DFT results

* amorphous HfO2 film with TaN(001) top and bottom electrodes and 4.8 × 10¹⁴ cm⁻² of extra oxygen, Ta atom (bonded to 6 N at 2.14 to 2.32 Å and 1 Ta at 2.75 Å; 2.3 Å into the electrode from the electrode's outer plane) in a stack: LAK ΔSCF on r²SCAN geometries (remark: atoms' shifts narrowly missed their lab check; one small model of the interface; the stack has a lower, rebuilt form) ΔBE (Ta 4f, Fermi-referenced solid minus vacuum-referenced TaF5 gas) -11.85 eV, XPS binding-energy shift of Ta 4f referenced to the average line in the electrode's interior -0.07 eV
* amorphous Al2O3 film with TaN(001) top and bottom electrodes and 4.8 × 10¹⁴ cm⁻² of extra oxygen, Ta atom (bonded to 1 O at 2.11 Å, 5 N at 2.21 to 2.33 Å and 1 Ta at 2.73 Å; in the electrode's outer plane) in a stack: PBEsol ΔSCF on r²SCAN geometries (remark: atoms' shifts narrowly missed their lab check; one small model of the interface; the stack has a lower, rebuilt form) ΔBE (Ta 4f, Fermi-referenced solid minus vacuum-referenced TaF5 gas) -11.44 eV, XPS binding-energy shift of Ta 4f referenced to the average line in the electrode's interior -0.16 eV, initial-state Ta 4f binding-energy shift with respect to the average line position in the electrode interior -0.18 eV, core-hole screening contribution to the Ta 4f binding energy shift from the average line position inside the electrode 0.02 eV